According to DFT-r2SCAN, LuFeNi2B2 [Cmmm] has a bulk modulus of 209 GPa.
According to DFT-r2SCAN, orthorhombic MoRhSi [#62] has a bulk modulus of 253 GPa.
At the DFT-r2SCAN level, monoclinic CsBSe3 [#14] shows a bulk modulus of 15 GPa.
At the r²SCAN+rVV10 level, half-Heusler LiCdP shows a bulk modulus of 61 GPa.